Simulation summary

Calculations on the (110) face of SnNiRhHf (space group F-43m) (slab thickness = 9.0 Å) with HSE06 (remark: doubtful: it includes the strain energy of another functional's geometry) yield a surface energy of 1.53 J m-2.